{"formula": "Cs₅Rb₆NaO₁₂", "sg": "Pmm2", "xc": "r²SCAN", "remark": "doubtful: the cell and its end members may not have kept one structure", "energy of mixing from CsRbO2 and RbNaO2 in the Pmmn structure [meV/atom]": 18.87}
{"formula": "CsRb₃Na₂O₆", "sg": "Pmm2", "xc": "GGA-PBEsol", "remark": "doubtful: the cell and its end members may not have kept one structure", "energy of mixing from CsRbO2 and RbNaO2 in the Pmmn structure [meV/atom]": 30.15}